Relaxed structures from a DFT study of a regular Si-N bond near the interface of nitrided SiO2 on the polar faces of 4H-SiC

They can include metastable forms and reference structures, such as a clean host or a free molecule. Learned potentials proposed many of the starting structures, and made any amorphous part.

A reaction's end (C83ClH4N13O62Si122), relaxed in r2SCAN:
285
Lattice="11.0972 0 0 -0.4268 11.089 0 -0.4669 -0.38 26.8402" pbc="T T T"
C 7.978 0.697 0.545
C 2.022 2.055 0.711
C 3.283 7.286 0.693
C 0.206 7.943 0.681
C 10.124 2.935 0.794
C 6.336 6.513 0.751
N 5.001 1.375 0.921
C 1.211 5.054 0.861
N 8.37 8.783 0.885
N 5.401 9.563 0.865
N 2.446 10.247 0.939
N 10.539 10.968 0.895
N 7.091 3.605 0.968
N 4.189 4.282 0.969
N 9.246 5.821 1.004
Si 9.724 1.131 1.306
Si 6.676 1.9 1.35
Si 5.023 7.85 1.279
Si 1.99 8.548 1.33
Si 10.042 9.285 1.291
Si 7.099 10.004 1.254
Si 1.572 0.321 1.358
Si 3.753 2.586 1.359
Si 0.759 3.328 1.422
Si 8.773 4.133 1.428
Si 5.838 4.774 1.432
Si 2.94 5.512 1.424
Si 8.045 7.073 1.401
Si 4.135 10.755 1.359
Si -0.162 6.247 1.463
C 1.574 0.376 3.247
C 9.679 1.131 3.211
C 6.706 1.855 3.241
C 4.99 7.771 3.196
C 1.989 8.495 3.227
C 10.122 9.236 3.206
C 7.125 10.026 3.184
C 4.138 10.731 3.247
C 3.709 2.589 3.256
C 0.742 3.332 3.289
C 8.827 4.086 3.296
C 5.852 4.826 3.299
C 2.878 5.562 3.291
C -0.123 6.285 3.314
C 7.976 7.055 3.276
Si 8.834 10.484 3.843
Si 6.273 0.138 3.876
Si 3.283 0.868 3.889
Si 0.296 1.603 3.882
Si 8.403 2.351 3.887
Si 5.422 3.088 3.896
Si 2.45 3.827 3.91
Si 10.543 4.559 3.919
Si 7.553 5.326 3.919
Si 4.579 6.061 3.902
Si 1.588 6.785 3.905
Si 9.686 7.536 3.902
Si 6.696 8.295 3.858
Si 3.707 9.004 3.861
Si 0.718 9.736 3.871
C 6.273 0.137 5.778
C 3.287 0.872 5.784
C 0.297 1.606 5.774
C 8.409 2.35 5.781
C 5.429 3.093 5.786
C 2.444 3.833 5.794
C 10.545 4.568 5.799
C 7.554 5.323 5.8
C 4.577 6.062 5.79
C 1.585 6.79 5.795
C 9.685 7.536 5.79
C 6.692 8.281 5.768
C 3.708 9.003 5.77
C 0.724 9.735 5.769
C 8.833 10.479 5.751
Si 1.578 0.37 6.394
Si 9.687 1.109 6.39
Si 6.704 1.859 6.412
Si 3.724 2.6 6.407
Si 0.733 3.334 6.405
Si 8.83 4.083 6.404
Si 5.849 4.823 6.418
Si 2.873 5.563 6.412
Si -0.131 6.303 6.407
Si 7.976 7.049 6.415
Si 4.991 7.783 6.414
Si 2.005 8.512 6.418
Si 10.114 9.257 6.407
Si 7.125 9.998 6.402
Si 4.138 10.729 6.408
C 1.581 0.367 8.276
C 9.687 1.106 8.271
C 6.704 1.864 8.303
C 3.73 2.605 8.287
C 0.734 3.338 8.287
C 8.825 4.09 8.278
C 5.846 4.823 8.308
C 2.876 5.564 8.292
C -0.135 6.31 8.286
C 7.979 7.046 8.31
C 4.99 7.779 8.307
C 2.003 8.513 8.318
C 10.116 9.261 8.303
C 7.124 9.996 8.298
C 4.137 10.728 8.307
Si -0.119 -0.104 8.931
Si 7.984 0.63 8.932
Si 4.995 1.368 8.935
Si 2.032 2.081 8.885
Si 10.091 2.839 8.866
Si 7.129 3.594 8.934
Si 4.142 4.329 8.946
Si 1.161 5.097 8.889
Si 9.266 5.806 8.932
Si 6.269 6.548 8.943
Si 0.289 8.024 8.949
Si 8.409 8.774 8.937
Si 5.418 9.497 8.944
Si 3.285 7.282 8.955
Si 2.427 10.238 8.95
C 2.042 2.072 10.747
C 10.084 2.838 10.716
C -0.112 -0.093 10.838
C 7.986 0.636 10.831
C 4.991 1.37 10.831
C 7.137 3.601 10.831
C 1.164 5.111 10.752
C 9.271 5.804 10.837
C 6.272 6.549 10.841
C 8.411 8.782 10.832
C 5.411 9.488 10.846
C 4.144 4.332 10.857
C 3.277 7.276 10.864
C 0.277 8.022 10.86
C 2.421 10.234 10.863
Si 0.73 3.338 11.153
Si 9.707 1.147 11.44
Si 6.698 1.876 11.443
Si 8.865 4.066 11.441
Si 7.987 7.051 11.439
Si 1.588 0.399 11.501
Si 3.703 2.604 11.462
Si 5.863 4.825 11.481
Si 2.843 5.546 11.493
Si -0.12 6.281 11.493
Si 4.983 7.756 11.498
Si 1.982 8.502 11.49
Si 10.114 9.285 11.476
Si 7.117 10.002 11.457
Si 4.138 10.732 11.461
C 0.733 3.335 12.877
C 9.724 1.175 13.342
C 6.682 1.888 13.313
C 7.995 7.061 13.304
C 7.107 10.013 13.346
C 3.688 2.616 13.373
C 8.903 4.052 13.363
C 5.903 4.835 13.398
C 2.825 5.511 13.435
C 4.964 7.73 13.425
C 1.965 8.499 13.377
C 10.106 9.318 13.386
C 4.135 10.721 13.351
C 1.589 0.423 13.492
C -0.123 6.261 13.454
Si 6.252 0.164 13.949
Si 0.359 1.845 13.902
Si 8.403 2.36 13.935
Si 2.214 3.741 13.891
Si -0.369 4.389 13.91
Si 7.663 5.332 13.926
Si 3.681 8.998 13.935
Si 3.331 0.894 14.009
Si 5.421 3.13 13.994
Si 9.673 7.589 13.959
Si 6.697 8.268 13.979
Si 8.8 10.559 13.953
Si 4.552 5.968 14.064
Si 1.576 6.751 14.092
Si 0.706 9.756 14.072
C 0.749 3.302 15.195
O 7.96 5.448 15.542
H 6.71 8.259 15.46
O 3.631 0.975 15.637
O 8.373 2.184 15.575
O 3.478 8.993 15.56
O 8.55 10.738 15.593
N 6.292 0.405 15.696
O 4.556 5.681 15.707
N 9.488 7.784 15.671
N 5.374 3.103 15.758
N 0.705 9.454 15.824
N 1.67 6.843 15.876
Si 7.911 0.747 16.209
Si 5.053 1.463 16.3
H 0.738 3.27 16.282
Si 2.124 8.501 16.306
Si 9.015 6.306 16.418
O 10.423 5.477 16.618
Si 5.018 4.494 16.74
Si 10.448 8.782 16.705
Si 0.638 6.292 17.165
O 6.136 5.166 17.717
O 0.041 7.703 17.729
O 7.884 0.857 17.791
O 3.92 3.929 17.842
O 8.308 6.686 17.787
O 2.559 8.559 17.838
O 4.905 1.511 17.919
O 9.671 9.633 17.851
Cl 9.936 3.037 18.32
Si 6.936 6.305 18.534
O 1.141 5.65 18.603
O 0.474 0.432 18.715
H -0.139 3.739 18.658
O 6.088 7.677 18.689
Si 4.015 2.592 18.771
O 2.541 1.982 19.029
Si 10.058 10.421 19.208
Si 7.681 0.416 19.326
Si 2.546 8.854 19.411
O 6.132 10.32 19.412
Si 1.794 0.691 19.614
O 2.26 10.431 19.618
O 9.121 -0.105 19.809
Si 5.634 8.799 19.764
O 7.459 5.741 19.948
Si 0.698 6.384 20.037
O 4.043 8.666 19.966
O 10.16 6.218 20.144
O 1.49 7.819 20.097
O 7.444 1.772 20.178
O 4.67 2.835 20.219
O -0.37 9.743 20.563
Si 8.817 5.548 20.81
O 8.948 3.944 21.077
O 1.305 0.875 21.163
O 6.279 8.38 21.182
Si 7.936 2.721 21.418
O 1.21 5.637 21.388
Si 5.132 2.617 21.75
Si 0.183 10.637 21.827
O 6.548 3.372 21.971
O 5.422 1.066 22.14
O 8.561 6.298 22.209
O 7.574 10.415 22.153
O 8.661 1.807 22.545
Si 6.591 9.194 22.528
O 3.964 3.108 22.74
O 10.504 -0.041 22.798
O 1.275 9.905 22.779
Si 8.959 0.289 23.019
Si 1.29 5.772 22.995
O 5.266 9.801 23.215
O 2.333 6.921 23.441
Si 5.263 0.233 23.518
Si 7.721 6.66 23.518
O 1.827 4.368 23.557
O 7.298 8.207 23.554
O 6.405 5.723 23.659
O -0.11 6.11 23.719
O 3.706 0.236 23.868
Si 3.183 3.653 24.035
Si 2.03 10.357 24.148
O 8.604 -0.028 24.584
O 4.581 7.312 24.681
O 6.133 0.849 24.762
O 4.209 4.67 24.764
Si 5.297 5.861 24.818
O 8.636 6.533 24.822
Si 2.985 7.523 24.784
O 2.57 9.059 24.922
O 1.495 0.125 25.116
O 2.646 2.528 25.069
Si 10.125 6.04 25.09
O -0.059 2.151 25.202
O 8.264 2.346 25.345
Si 7.589 0.847 25.511
O 9.972 4.457 25.453
Si 1.418 1.646 25.675
Si 9.726 2.899 25.814
O 2.526 6.699 26.114
O -0.28 7.133 26.112
O 6.125 5.864 26.2
H 0.789 4.68 26.611

A reaction's end (C83ClH4N13O62Si122), relaxed in r2SCAN:
285
Lattice="11.0972 0 0 -0.4268 11.089 0 -0.4669 -0.38 26.8402" pbc="T T T"
C 7.997 0.706 0.556
C 2.034 2.063 0.719
C 3.294 7.294 0.702
C 0.216 7.953 0.691
C 10.138 2.942 0.802
C 6.351 6.521 0.759
N 5.012 1.384 0.926
C 1.223 5.063 0.869
N 8.382 8.791 0.889
N 5.412 9.573 0.868
N 2.455 10.255 0.943
N 10.55 10.976 0.901
N 7.102 3.614 0.972
N 4.2 4.291 0.975
N 9.259 5.829 1.006
Si 9.738 1.14 1.319
Si 5.035 7.859 1.283
Si 2 8.557 1.337
Si 10.053 9.294 1.3
Si 7.111 10.012 1.26
Si 1.583 0.329 1.367
Si 6.687 1.909 1.356
Si 3.764 2.595 1.367
Si 0.771 3.337 1.432
Si 8.784 4.141 1.433
Si 5.849 4.783 1.439
Si 2.951 5.52 1.433
Si 8.057 7.082 1.408
Si 4.145 10.765 1.364
Si -0.151 6.255 1.472
C 9.689 1.141 3.219
C 6.714 1.865 3.244
C 4.998 7.78 3.198
C 1.996 8.505 3.232
C 10.13 9.247 3.213
C 7.134 10.036 3.186
C 4.145 10.742 3.249
C 1.582 0.387 3.254
C 3.716 2.6 3.261
C 0.75 3.341 3.297
C 8.837 4.095 3.299
C 5.861 4.836 3.304
C 2.886 5.571 3.298
C -0.114 6.294 3.321
C 7.986 7.064 3.28
Si 8.842 10.496 3.85
Si 6.28 0.148 3.877
Si 3.291 0.878 3.894
Si 0.304 1.614 3.892
Si 8.412 2.361 3.892
Si 5.428 3.098 3.901
Si 2.457 3.837 3.919
Si 10.552 4.568 3.928
Si 7.563 5.335 3.924
Si 4.586 6.071 3.907
Si 1.595 6.795 3.911
Si 9.696 7.546 3.909
Si 6.704 8.305 3.859
Si 3.714 9.014 3.863
Si 0.726 9.748 3.877
C 6.276 0.146 5.774
C 3.291 0.885 5.787
C 0.302 1.62 5.782
C 8.414 2.361 5.783
C 5.429 3.103 5.787
C 2.447 3.844 5.802
C 10.551 4.578 5.806
C 7.561 5.332 5.804
C 4.579 6.073 5.793
C 1.589 6.802 5.8
C 9.692 7.546 5.795
C 6.697 8.291 5.763
C 3.712 9.014 5.769
C 0.729 9.751 5.775
C 8.839 10.493 5.756
Si 1.583 0.386 6.403
Si 9.691 1.125 6.401
Si 6.706 1.869 6.406
Si 3.725 2.61 6.417
Si 0.737 3.346 6.418
Si 8.837 4.091 6.415
Si 5.852 4.834 6.416
Si 2.873 5.573 6.42
Si -0.123 6.312 6.415
Si 7.98 7.06 6.413
Si 4.996 7.794 6.41
Si 2.008 8.526 6.418
Si 10.119 9.269 6.41
Si 7.129 10.008 6.398
Si 4.142 10.74 6.407
C 1.583 0.389 8.285
C 9.69 1.125 8.283
C 6.701 1.874 8.285
C 3.725 2.615 8.299
C 0.736 3.351 8.299
C 8.832 4.096 8.291
C 5.846 4.836 8.299
C 2.869 5.575 8.304
C -0.128 6.317 8.294
C 7.979 7.059 8.303
C 4.993 7.791 8.299
C 2.003 8.529 8.316
C 10.119 9.273 8.3
C 7.124 10.007 8.288
C 4.136 10.74 8.302
Si -0.118 -0.092 8.933
Si 7.976 0.645 8.921
Si 5.001 1.379 8.932
Si 2.022 2.103 8.916
Si 10.11 2.856 8.902
Si 7.122 3.599 8.923
Si 4.146 4.342 8.941
Si 1.156 5.095 8.917
Si 9.266 5.822 8.928
Si 6.272 6.559 8.935
Si 3.288 7.3 8.941
Si 0.289 8.034 8.948
Si 8.409 8.788 8.93
Si 5.417 9.51 8.934
Si 2.424 10.256 8.949
C -0.115 -0.084 10.829
C 7.968 0.647 10.8
C 5.002 1.378 10.82
C 2.032 2.099 10.794
C 10.11 2.859 10.769
C 7.118 3.604 10.801
C 4.149 4.348 10.846
C 1.159 5.107 10.799
C 9.265 5.825 10.82
C 6.272 6.561 10.833
C 3.28 7.301 10.844
C 8.408 8.799 10.822
C 5.405 9.501 10.831
C 0.275 8.03 10.86
C 2.411 10.256 10.861
Si 0.743 3.351 11.317
Si 9.674 1.14 11.42
Si 3.728 2.607 11.443
Si 8.827 4.083 11.41
Si 7.987 7.071 11.428
Si 7.109 10.021 11.44
Si 4.133 10.748 11.447
Si 1.568 0.416 11.518
Si 6.711 1.888 11.474
Si 5.868 4.834 11.47
Si 2.86 5.578 11.455
Si -0.137 6.29 11.496
Si 4.988 7.774 11.479
Si 1.981 8.523 11.464
Si 10.11 9.3 11.468
C 0.788 3.358 13.105
C 8.824 4.114 13.249
C 9.678 1.111 13.257
C 6.734 1.901 13.332
C 3.745 2.624 13.334
C 7.99 7.094 13.296
C 7.081 10.02 13.323
C 4.118 10.737 13.329
C 5.903 4.851 13.395
C 2.867 5.567 13.386
C 4.971 7.751 13.411
C 1.968 8.51 13.36
C 10.101 9.326 13.382
C 1.563 0.438 13.519
C -0.148 6.27 13.477
Si 2.403 3.807 13.826
Si 6.244 0.197 13.927
Si 10.552 4.362 13.949
Si 7.658 5.36 13.886
Si 9.666 7.61 13.948
Si 3.692 9.019 13.91
Si 8.765 10.562 13.915
Si 3.313 0.911 13.99
Si 0.188 1.794 13.968
Si 5.485 3.115 13.984
Si 4.589 5.996 14.039
Si 1.562 6.766 13.976
Si 6.695 8.297 13.961
Si 0.705 9.768 14.044
Si 8.626 2.437 14.108
C 10.435 2.95 15.159
H 6.711 8.277 15.444
O 7.999 5.459 15.51
O 3.504 8.973 15.547
O 3.6 0.97 15.618
O 8.514 10.736 15.561
N 6.205 0.316 15.692
O 8.095 2.152 15.662
O 4.535 5.702 15.706
N 9.524 7.79 15.671
N 5.358 3.096 15.754
N 0.738 9.415 15.803
Cl 2.124 3.736 15.908
N 1.777 6.798 15.929
H 2.657 6.271 16.047
Si 7.814 0.669 16.208
H 10.25 2.921 16.219
Si 5.023 1.446 16.282
Si 2.161 8.573 16.332
Si 8.992 6.34 16.423
Si 5.053 4.488 16.733
Si -0.627 8.796 16.696
O 10.371 5.479 16.751
Si 0.6 6.249 17.259
O 6.202 5.218 17.633
O 0.092 7.72 17.701
O 7.857 0.711 17.793
O 8.256 6.82 17.752
O 9.784 9.703 17.841
O 4.879 1.489 17.904
O 2.617 8.528 17.852
O 4.073 3.975 17.964
Si 6.914 6.358 18.516
O 1.203 5.676 18.652
O 5.981 7.666 18.739
O 0.333 0.651 18.829
Si 4.053 2.582 18.797
O 2.543 2.038 19.023
Si 10.045 10.486 19.231
Si 7.636 0.348 19.329
Si 2.494 8.896 19.416
O 6.041 10.313 19.459
O 2.137 10.47 19.468
Si 1.749 0.782 19.614
O 9.047 -0.234 19.826
Si 5.555 8.799 19.818
O 7.479 5.776 19.908
O 3.961 8.737 20.048
O 7.455 1.735 20.14
O 10.172 6.222 20.13
Si 0.709 6.396 20.073
O 1.443 7.86 20.103
O 4.691 2.736 20.262
O -0.336 9.811 20.56
Si 8.83 5.514 20.76
O 8.971 3.89 20.892
O 1.388 0.9 21.205
O 6.226 8.378 21.221
Si 7.964 2.696 21.355
O 1.227 5.661 21.414
Si 5.183 2.589 21.784
Si 0.223 10.672 21.843
O 6.598 3.369 21.935
O 5.502 1.05 22.195
O 8.576 6.158 22.21
O 7.593 10.403 22.17
O 8.698 1.809 22.498
Si 6.616 9.182 22.554
O 10.53 -0.019 22.802
O 4.032 3.099 22.782
O 1.299 9.91 22.789
Si 8.979 0.297 23.014
Si 1.323 5.775 23.022
O 5.324 9.79 23.304
O 1.868 4.362 23.548
Si 7.745 6.603 23.503
O 2.368 6.923 23.456
O 7.372 8.163 23.509
Si 5.303 0.224 23.571
O 6.405 5.707 23.662
O -0.076 6.112 23.742
O 3.736 0.232 23.873
Si 3.216 3.65 24.054
Si 2.055 10.36 24.159
O 8.617 -0.006 24.579
O 4.607 7.318 24.706
O 6.143 0.864 24.817
O 4.219 4.679 24.796
Si 5.315 5.862 24.836
O 8.651 6.494 24.813
Si 3.012 7.528 24.801
O 2.594 9.064 24.933
O 1.518 0.128 25.122
O 2.665 2.527 25.079
Si 10.146 6.037 25.106
O -0.042 2.146 25.207
O 8.286 2.358 25.346
Si 7.614 0.86 25.531
O 10.01 4.455 25.467
Si 1.435 1.648 25.686
Si 9.749 2.9 25.825
O 2.535 6.706 26.124
O -0.28 7.146 26.12
O 6.153 5.867 26.21
H 0.804 4.687 26.62

A reaction's end (C83ClH4N13O62Si122), relaxed in HSE06:
285
Lattice="11.0972 0 0 -0.4268 11.089 0 -0.4669 -0.38 26.8402" pbc="T T T"
C 7.999 0.689 0.575
C 2.027 2.056 0.724
C 3.28 7.288 0.715
C 0.199 7.94 0.703
C 10.126 2.929 0.821
C 6.333 6.511 0.769
N 5.001 1.369 0.946
C 1.208 5.054 0.882
N 8.368 8.778 0.909
N 5.401 9.56 0.89
N 10.54 10.962 0.918
N 7.089 3.6 0.989
N 4.187 4.278 0.992
N 9.241 5.817 1.03
N 2.443 10.241 0.961
Si 9.729 1.125 1.335
Si 5.021 7.849 1.304
Si 10.039 9.28 1.316
Si 7.1 9.998 1.278
Si 1.572 0.317 1.372
Si 6.677 1.893 1.366
Si 3.755 2.582 1.38
Si 0.761 3.325 1.441
Si 8.768 4.128 1.449
Si 2.939 5.51 1.443
Si 8.04 7.069 1.423
Si 1.984 8.544 1.356
Si 4.133 10.751 1.382
Si 5.836 4.77 1.451
Si -0.168 6.243 1.486
C 9.676 1.125 3.23
C 4.982 7.766 3.212
C 1.98 8.49 3.245
C 10.115 9.231 3.222
C 7.118 10.02 3.199
C 1.569 0.372 3.259
C 6.7 1.847 3.252
C 3.703 2.584 3.27
C 0.737 3.326 3.303
C 8.82 4.08 3.311
C 5.845 4.821 3.313
C 2.871 5.557 3.306
C -0.131 6.279 3.332
C 7.967 7.049 3.292
C 4.131 10.725 3.263
Si 6.265 0.132 3.886
Si 3.276 0.862 3.899
Si 0.29 1.597 3.893
Si 8.396 2.344 3.897
Si 5.416 3.082 3.904
Si 2.443 3.822 3.92
Si 10.536 4.552 3.929
Si 7.544 5.321 3.929
Si 4.572 6.056 3.913
Si 1.579 6.779 3.917
Si 9.677 7.53 3.914
Si 6.686 8.289 3.87
Si 3.697 8.998 3.874
Si 0.71 9.732 3.881
Si 8.826 10.477 3.855
C 6.259 0.129 5.782
C 3.275 0.865 5.788
C 0.285 1.598 5.779
C 8.394 2.342 5.784
C 5.416 3.086 5.788
C 2.432 3.826 5.799
C 10.532 4.559 5.803
C 7.539 5.316 5.804
C 4.564 6.055 5.795
C 1.571 6.781 5.802
C 9.67 7.528 5.794
C 6.676 8.273 5.772
C 3.694 8.995 5.777
C 0.71 9.727 5.774
C 8.819 10.469 5.754
Si 1.565 0.361 6.392
Si 9.672 1.099 6.386
Si 6.688 1.851 6.41
Si 3.712 2.593 6.407
Si 0.719 3.326 6.404
Si 8.814 4.076 6.4
Si 5.833 4.816 6.419
Si 2.86 5.554 6.414
Si -0.146 6.295 6.406
Si 7.959 7.041 6.416
Si 4.976 7.775 6.418
Si 1.991 8.503 6.421
Si 10.1 9.248 6.407
Si 7.11 9.988 6.401
Si 4.124 10.72 6.41
C 1.564 0.355 8.266
C 9.665 1.093 8.259
C 6.68 1.854 8.294
C 3.713 2.597 8.282
C 0.715 3.329 8.282
C 8.801 4.082 8.268
C 5.823 4.814 8.305
C 2.859 5.554 8.289
C -0.155 6.301 8.277
C 7.957 7.035 8.305
C 4.969 7.767 8.307
C 1.985 8.5 8.315
C 10.097 9.25 8.295
C 7.102 9.983 8.29
C 4.118 10.717 8.303
Si 10.066 2.829 8.843
Si -0.138 -0.115 8.915
Si 7.957 0.618 8.913
Si 4.972 1.358 8.928
Si 2.016 2.068 8.869
Si 7.103 3.584 8.921
Si 4.121 4.319 8.946
Si 1.143 5.093 8.877
Si 9.245 5.797 8.92
Si 6.248 6.537 8.94
Si 0.27 8.012 8.941
Si 8.389 8.763 8.926
Si 5.396 9.483 8.939
Si 2.408 10.225 8.942
Si 3.265 7.268 8.955
C 2.023 2.057 10.724
C 10.052 2.826 10.684
C 1.142 5.107 10.732
C -0.135 -0.105 10.811
C 7.949 0.621 10.801
C 4.959 1.358 10.821
C 7.102 3.587 10.809
C 9.246 5.794 10.817
C 6.247 6.534 10.836
C 0.254 8.009 10.845
C 8.388 8.771 10.814
C 5.383 9.469 10.837
C 2.397 10.218 10.847
C 4.119 4.321 10.858
C 3.252 7.257 10.863
Si 0.707 3.329 11.094
Si 9.668 1.129 11.387
Si 6.666 1.863 11.418
Si 8.828 4.054 11.401
Si 7.965 7.04 11.421
Si 10.092 9.274 11.449
Si 7.089 9.987 11.432
Si 4.11 10.717 11.446
Si 1.565 0.386 11.474
Si 3.672 2.593 11.455
Si 5.839 4.812 11.479
Si 2.814 5.529 11.498
Si -0.146 6.269 11.477
Si 4.956 7.737 11.495
Si 1.958 8.487 11.475
C 0.703 3.322 12.81
C 9.668 1.146 13.265
C 6.644 1.872 13.286
C 8.85 4.037 13.301
C 7.974 7.056 13.282
C 10.086 9.309 13.349
C 7.077 9.993 13.315
C 4.106 10.706 13.332
C 1.558 0.414 13.45
C 3.647 2.608 13.374
C 5.883 4.821 13.401
C -0.156 6.239 13.433
C 4.934 7.703 13.422
C 1.939 8.483 13.355
C 2.785 5.484 13.455
Si 0.279 1.806 13.79
Si 10.649 4.353 13.827
Si 6.229 0.146 13.918
Si 8.371 2.344 13.88
Si 2.138 3.708 13.864
Si 7.654 5.331 13.911
Si 9.657 7.584 13.93
Si 3.654 8.98 13.918
Si 8.771 10.54 13.904
Si 3.302 0.88 13.991
Si 5.393 3.114 13.988
Si 6.672 8.252 13.955
Si 0.686 9.75 14.034
Si 4.525 5.936 14.083
Si 1.539 6.745 14.091
C 0.447 3.179 15.086
H 6.703 8.256 15.435
O 8.369 2.18 15.518
O 8.026 5.467 15.51
O 3.462 8.995 15.54
O 8.542 10.736 15.54
O 3.632 0.963 15.614
N 9.512 7.809 15.636
N 6.296 0.383 15.66
O 4.578 5.625 15.726
N 5.387 3.072 15.761
N 0.707 9.499 15.78
N 1.627 6.892 15.856
H 0.224 3.063 16.136
Si 7.914 0.747 16.155
Si 5.057 1.424 16.278
Si 2.096 8.527 16.28
Si 9.04 6.352 16.414
O 10.394 5.478 16.711
Si -0.624 8.817 16.669
Si 5.173 4.481 16.751
Cl 1.95 4.088 16.99
Si 0.65 6.284 17.19
O 6.309 5.269 17.596
O 7.918 0.885 17.734
O 0.027 7.732 17.687
O 8.331 6.843 17.753
O 2.524 8.59 17.817
O 9.805 9.768 17.802
O 4.943 1.4 17.899
H 2.542 4.544 18.034
O 4.361 3.907 18.08
Si 6.981 6.413 18.501
O 1.157 5.862 18.716
O 6.054 7.726 18.683
O 0.418 0.699 18.779
Si 4.2 2.49 18.851
O 2.652 2.064 19.054
Si 10.097 10.557 19.175
Si 7.692 0.439 19.26
Si 2.513 8.958 19.372
O 6.129 10.37 19.356
O 2.208 10.536 19.5
Si 1.804 0.827 19.615
Si 5.606 8.87 19.736
O 9.108 -0.108 19.758
O 7.486 5.846 19.92
O 4.014 8.79 19.923
O 7.48 1.793 20.115
Si 0.669 6.563 20.103
O 10.136 6.367 20.192
O 1.463 7.994 20.153
O 4.784 2.608 20.324
O -0.324 9.892 20.526
O 8.997 3.938 20.839
Si 8.836 5.567 20.766
O 1.391 0.964 21.19
O 6.232 8.468 21.163
Si 8.008 2.742 21.329
O 1.185 5.784 21.425
Si 0.233 10.73 21.819
Si 5.259 2.58 21.851
O 6.652 3.4 21.949
O 7.631 10.438 22.136
O 5.604 1.067 22.296
O 8.566 6.098 22.253
O 8.742 1.848 22.466
Si 6.652 9.219 22.512
O 10.548 0.017 22.795
O 4.088 3.103 22.812
O 1.307 9.967 22.766
Si 8.998 0.337 22.991
Si 1.312 5.801 23.023
O 5.38 9.791 23.321
O 7.414 8.178 23.435
O 1.891 4.369 23.458
Si 7.74 6.615 23.512
O 2.355 6.933 23.493
Si 5.335 0.206 23.627
O 6.38 5.756 23.687
O -0.072 6.091 23.79
O 3.762 0.218 23.878
Si 3.216 3.675 24.035
Si 2.053 10.384 24.147
O 8.612 0.021 24.55
O 4.585 7.354 24.747
O 4.186 4.722 24.792
O 8.64 6.524 24.829
Si 2.989 7.552 24.828
O 6.132 0.824 24.905
Si 5.287 5.896 24.854
O 2.552 9.081 24.934
O 1.527 0.164 25.108
O 2.642 2.571 25.071
Si 10.124 6.039 25.13
O -0.049 2.172 25.227
O 8.278 2.35 25.371
O 9.967 4.463 25.5
Si 7.625 0.846 25.551
Si 1.432 1.672 25.686
Si 9.735 2.903 25.847
O 6.114 5.871 26.231
O 2.52 6.736 26.154
O -0.303 7.136 26.153
H 0.781 4.679 26.634
